DFT results

Y3Fe7Co2 intermetallic [C2/m], platinum-for-cobalt substitution (PtCo), 1 in 6 by HSE12s → electronic density of states near the Fermi level (within about 0.4 eV) 0.470 states/eV per atom, near-EF spin polarization -35.76 %, net spin magnetic moment per cell 57.72 μB, maximum local spin moment 3.152 μB
DyAg2In [Fm-3m] by PBEsol+D3(BJ)+U (remark: doubtful: the cells may be in different spin or electronic states, so their differences needn't come from the stated change) → total magnetic moment per atom 1.23 μ_B/atom
BeHg3S4 [P1], Sb substituting for Hg (site 3 of 3), 1 in 12 by PET-MAD-S 1.6 (machine-learned potential) → substitutional energy 0.86 eV
Y3GaN (yttrium gallium nitride) [Cmcm], neutral yttrium monovacancy (VY) (14-fold site), 30-atom cell, from the pure elements by MS0 (remark: doubtful: it includes the strain energy of another functional's geometry) → defect formation energy 2.93 eV